Calculated properties

## Ga4BAs5 (I-4m2, No. 119)
r2SCAN+D3(BJ) results
computed bandgap energy: 0.76 eV

## Mg2CdZnO4 (P-4m2, No. 115)
HSE06 results
computed bandgap energy: 2.92 eV

## Pd6Cu2AgZn3 (P-1)
HSE06 results
computed bandgap energy: 0.00 eV

## BaMgB2O5 (C2, No. 5), -1% biaxial strain in the (100) plane
HSE12s results
computed bandgap energy: 6.49 eV

## InGaSb2O8 (P-1, No. 2)
GAM results
computed bandgap energy: 1.15 eV

## MgZnSSe (P63mc, No. 186)
GLLB-SC results
computed bandgap energy: 3.41 eV

## Cd3HgSn4S4 (Cm)
MN15-L results
computed bandgap energy: 0.00 eV

## Cd3PBrI2 (Pm, No. 6), +1.5% uniaxial strain along [010], other dimensions held
mTASK results
computed bandgap energy: 2.93 eV

## cubic CdS (F-43m, No. 216)
HSE06 results
computed bandgap energy: 1.91 eV
experiment: band gap 2.42 eV (sphalerite, 298 K)

## BaAuO4 (P-1, No. 2)
HSE06 results
computed bandgap energy: 2.24 eV

## Al2SSe2 (Cc, No. 9), +2% biaxial strain in the (010) plane
DD-r2SCANH results
computed bandgap energy: 4.32 eV

## Ag2HgSiS2Se2 (Fmm2)
TASK results
computed bandgap energy: 1.06 eV

## MgLaY (I4mm), +2.25% shear strain between [110] and [001]
HSE06 results
computed bandgap energy: 0.00 eV

## Hf5S (C2/m, No. 12)
HSE06 results
computed bandgap energy: 0.00 eV

## MgHgZnCdTe4 (Cm, No. 8), -2% biaxial strain in the (010) plane
HSE06 results
computed bandgap energy: 1.40 eV

## IrRh (Pmmn)
HSE06 results
computed bandgap energy: 0.00 eV